Simulation summary

- InSbSeTe2 in R-3m, no. 166, R-3m ordered phase, 0% dissimilar pairs: r2SCAN+D3(BJ) energy per atom referenced to the R-3m-ordered phase with 33% unlike pairs 7.546 meV/atom